Compound & Space group & System & Theory & Mean atomic volume [A^3/atom] \\
\hline
WMn₂AlB₄ & Pmmm, No. 47 & - & DFT (PBEsol) & 9.0 \\
C₆H₈O₄ & P1, No. 1 & under an applied pressure of 4 GPa & r2SCAN+D3(BJ) & 7.3 \\
SnGe & C2/m, No. 12 & (001)-plane biaxial strain: +1.6% & r2SCAN meta-GGA & 29.3 \\
Co₃Pd & P-6m2, No. 187 & - & WC & 11.8 \\